hexagonal ordered Ta₀.₅Nb₀.₅C (P6̄m2, No. 187) by PET-OMat-S (machine-learned potential) => formation energy -0.19 eV per atom
Mg2TeS (P-4m2) by AM05 => formation energy -1.05 eV per atom
hexagonal ordered In₀.₅Ga₀.₅Se (P6̄m2, No. 187) by PBE+D3(BJ) => formation energy -0.51 eV per atom
HfSe₂, two-dimensional (2D) nanosheet by DFT (PBEsol) => formation energy -1.31 eV per atom
trigonal ScIn₂YN₄ (P3m1, No. 156) by DFT (LDA) => formation energy -1.09 eV per atom
In2GaBN4 (P3m1) by MACE-MPA-0 (machine-learned potential) => formation energy 0.04 eV per atom
HfWNb2Si4 (Pm) by DFT (PBE) => formation energy -0.45 eV per atom
monoclinic ZrSSe (P2₁/m, No. 11) by DFT (LDA) (remark: doubtful: it includes the strain energy of another functional's geometry) => formation energy -1.51 eV per atom
orthorhombic LiLaGeP₂ (Pmmm, No. 47) by DFT (PBE) => formation energy -0.75 eV per atom
Si2SSe3 (C2) by MACE-MPA-0 (machine-learned potential) => formation energy -0.47 eV per atom
monoclinic LuScSi₂O₇ (C2, No. 5) by vdW-DF-cx => formation energy -3.29 eV per atom
tetragonal Sr₃InNbO₇ (I4mm, No. 107) by PBE+rVV10L (remark: doubtful: it includes the strain energy of another functional's geometry) => formation energy -2.59 eV per atom
monoclinic HfTa₂Nb₃C₆ (Cm, No. 8) by PET-MAD-S 1.6 (machine-learned potential) => formation energy -0.80 eV per atom
TiSiC2 (P3m1) by PET-MAD-S 1.6 (machine-learned potential) => formation energy -0.28 eV per atom
monoclinic MgZn₂O₃ (Cm, No. 8) by PW91 (remark: doubtful: it includes the strain energy of another functional's geometry) => formation energy -1.87 eV per atom
ScTiO3 (R-3c) by PW91 (remark: doubtful: it includes the strain energy of another functional's geometry) => formation energy -3.19 eV per atom